First-principles data

| Compound | Case | Functional | Remark | Reaction energy of the ligand's uptake [eV] |
|---|---|---|---|---|
| (100) crystal plane of beta-phase ZrF₄, as a surface | reaction Zr(OH)* + F* + H2O(g) → Zr(OH)2* + HF(g) at a top Zr atom (originally bonded to 6 F), 1.54 nm² cell | rev-vdW-DF2//r²SCAN+rVV10 | not checked against measurements | 0.29 |
| NiCl₂(101̄4) carrying one additional NiCl₂ formula unit | reaction Ni(Me2amd)* + Cl* + H(Me2amd)(g) → Ni(Me2amd)2* + HCl(g) (Me2amd = N,N'-dimethylacetamidinate) at the added Ni atom (originally bonded to 4 Cl), 1.44 nm² cell | HSE06-D3(BJ)//r²SCAN+rVV10 | not checked against measurements; another spin state is close in energy | 0.20 |
| fluorinated m-HfO₂(1̄11), F areal density 18.3 × 10¹⁴ cm⁻² | reaction Hf(NMe3)* + NMe3(g) → Hf(NMe3)2* at a top Hf atom (originally bonded to 6 F; already out on the surface, 6.3 Å from its lattice site), in a rebuilt form of the surface, 1.31 nm² cell | rev-vdW-DF2//r²SCAN+rVV10 | not checked against measurements; includes a rearrangement of the surface; the surface has many rebuilt forms, and lower ones may exist; the surface is metastable, as it has a lower form | -1.12 |
| LaCl₃ (101̄0) | reaction La(SCH3)2* + Cl* + CH3SH(g) → La(SCH3)3* + HCl(g) at a top La atom (originally bonded to 8 Cl), 1.96 nm² cell | rev-vdW-DF2//r²SCAN+rVV10 | not checked against measurements | 0.42 |
| pristine α-Al₂O₃(0001) | reaction AlCl3* + THF(g) → AlCl3(THF)* at a top Al atom (originally bonded to 3 O), 1.37 nm² cell | r²SCAN+rVV10 | not checked against measurements; a state may be metastable | 1.35 |
| CuCl (110) | reaction Cu* + Cl* + H(Me2amd)(g) → Cu(Me2amd)* + HCl(g) (Me2amd = N,N'-dimethylacetamidinate) at a top Cu atom (originally bonded to 3 Cl), 1.60 nm² cell | HSE06-D3(BJ)//r²SCAN+rVV10 | not checked against measurements; the whole slab distorted, so it may not be the real surface | 0.28 |
| FeF3(01-12) at its fivefold site | reaction Fe* + F* + Al(CH3)3(g) → Fe(CH3)* + AlF(CH3)2(g) at a top Fe atom (originally bonded to 5 F), 1.33 nm² cell | RPBE//r²SCAN+rVV10 | not checked against measurements; its electronic state is in doubt | -0.68 |
| SrF₂ (111) | reaction Sr(NH2)* + F* + NH3(g) → Sr(NH2)2* + HF(g) at a top Sr atom (originally bonded to 7 F), 1.29 nm² cell | r²SCAN+rVV10 | not checked against measurements | 2.02 |
| amorphous ZrF4 | reaction Zr(py)* + pyridine(g) → Zr(py)2* (py = pyridine) at a top Zr atom (originally bonded to 6 F), 1.39 nm² cell | HSE06-D3(BJ)//r²SCAN+rVV10 | not checked against measurements; one site of one small amorphous model | -1.61 |
| (011̄2) surface of α-AlF₃ at its hexacoordinate site | reaction Al* + F* + CH3COOH(g) → Al(CH3COO)* + HF(g) at a top Al atom (originally bonded to 6 F), 1.92 nm² cell | RPBE//r²SCAN+rVV10 | not checked against measurements | -0.57 |
| fluorinated bixbyite Y₂O₃(111) with 3.1 F/nm² | reaction Y* + CO(g) → Y(CO)* at a top Y atom (originally bonded to 3 O and 3 F), 1.94 nm² cell | rev-vdW-DF2//r²SCAN+rVV10 | not checked against measurements; a state may be metastable | -0.16 |
| HfOF₂ (amorphous) | reaction Hf(acac)3* + F* + Hacac(g) → Hf(acac)4* + HF(g) at a top Hf atom (originally bonded to 6 F), 1.39 nm² cell | ωB97M-V//r²SCAN+rVV10 | not checked against measurements; a state may be metastable; crowded by its periodic images; one site of one small amorphous model | 0.63 |
| alpha-PdCl₂(110) | reaction PdI* + Cl* + HI(g) → PdI2* + HCl(g) at a top Pd atom (originally bonded to 4 Cl), 1.55 nm² cell | RPBE//r²SCAN+rVV10 | not checked against measurements | -0.67 |
| fluorinated (110) surface of rutile SnO₂ bearing 9.3 F atoms per nm² | reaction Sn(CF3COO)3* + F* + CF3COOH(g) → Sn(CF3COO)4* + HF(g) at a top Sn atom (originally bonded to 5 O and 1 F), 1.29 nm² cell | r²SCAN+rVV10 | not checked against measurements; a state may be metastable; sensitive to the slab's thickness | 1.30 |
| CaF₂ (111) | reaction Ca* + F* + SiH4(g) → CaH* + SiH3F(g) at a top Ca atom (originally bonded to 7 F), 1.52 nm² cell | HSE06-D3(BJ)//r²SCAN+rVV10 | not checked against measurements | 1.32 |
| CoCl₂(101̄4) carrying one additional CoCl₂ formula unit | reaction Co* + Cl* + HI(g) → CoI* + HCl(g) at the added Co atom (originally bonded to 4 Cl), 1.49 nm² cell | r²SCAN+rVV10 | not checked against measurements | -0.31 |
| GaF3(01-12) with one added GaF3 unit | reaction GaBr2* + F* + HBr(g) → GaBr3* + HF(g) at the added Ga atom (originally bonded to 6 F), 2.01 nm² cell | RPBE//r²SCAN+rVV10 | not checked against measurements; a state may be metastable | -0.09 |
| CdF2(111) | reaction Cd* + CO(g) → Cd(CO)* at a top Cd atom (originally bonded to 7 F), 1.50 nm² cell | RPBE//r²SCAN+rVV10 | not checked against measurements | 0.00 |
| BaF₂ (111) | reaction BaCl* + F* + SiCl4(g) → BaCl2* + SiFCl3(g) at a top Ba atom (originally bonded to 7 F), 1.48 nm² cell | r²SCAN+rVV10 | not checked against measurements | -0.73 |
| GaN(0001):F (3 F per 4 top Ga) | reaction GaBr* + F* + SiBr4(g) → GaBr2* + SiFBr3(g) at a top Ga atom (originally bonded to 3 N and 3 F), 1.40 nm² cell | HSE06-D3(BJ)//r²SCAN+rVV10 | not checked against measurements; a state may be metastable; the polar slab has an unscreened field | -1.23 |
| bare beta-Ga₂O₃(010) | reaction GaCl3* + en(g) → GaCl3(en)* (en = ethylenediamine) at a top Ga atom (originally bonded to 3 O), 1.37 nm² cell | HSE06-D3(BJ)//r²SCAN+rVV10 | not checked against measurements; a state may be metastable; the surface is metastable, as it has a lower form | -1.98 |
| LaF₃ (0001) | reaction La(acnac)* + F* + Hacnac(g) → La(acnac)2* + HF(g) (acnac = 4-iminopent-2-en-2-olate) at a top La atom (originally bonded to 9 F), 1.33 nm² cell | HSE06-D3(BJ)//r²SCAN+rVV10 | not checked against measurements; a state may be metastable | 0.38 |
| ZnF₂(110) carrying one additional ZnF₂ formula unit | reaction ZnBr* + F* + HBr(g) → ZnBr2* + HF(g) at the added Zn atom (originally bonded to 5 F), 1.65 nm² cell | HSE06-D3(BJ)//r²SCAN+rVV10 | not checked against measurements | -0.60 |
| Fe(110) with an adatom | reaction Fe(CH3COO)* + CH3COOH(g) → Fe(CH3COO)2* + 0.5 H2(g) at the added Fe atom (originally bonded to 4 Fe), 1.44 nm² cell | r²SCAN+rVV10 | not checked against measurements; a state may be metastable | -2.11 |